Calculated properties

We ran PBEsol+SOC on a (100) film of Pt2GeSi (about 7 Å thick ({110} on the underlying tetragonal axes), with Ti for the outermost Ge) and found that its workfunction is 4.6 eV.

We ran PBEsol on the (11-20) surface of MnFeNi (space group P3m1) (3.6 Å film) (remark: doubtful) and found that its workfunction is 4.5 eV.

We ran PBE on Bi incorporated on the Ta sublattice in a sheet of TaMoSe4 (dopant: Bi, 16.7%) and found that its workfunction is 5.3 eV.

When a (11-20)-oriented surface of hexagonal MgSnN2 (space group P-6m2) (d_slab = 7.5 Å) is calculated with PBE, the workfunction is 4.6 eV.

When the (100) surface of TaTiSi2 (space group Cmmm) (5.4 Å film) is calculated with PBE, the workfunction is 4.1 eV.

When a (001)-oriented surface of rock-salt NbC (space group Fm-3m) (d_slab = 17.9 Å) is calculated with r2SCAN, the workfunction is 3.7 eV. Measurements on NbC (Fm-3m) find a work function of 4.02 eV (298 K).

We ran PBE+D3 on a freestanding sheet of rhombohedral InBiPCl (space group R3m) (layer number N = 1) (remark: doubtful) and found that its workfunction is 5.3 eV.

When a (100)-oriented surface of monoclinic Cu3Al2 (space group C2/m) (d_slab = 10.6 Å) is calculated with PBE, the workfunction is 4.4 eV.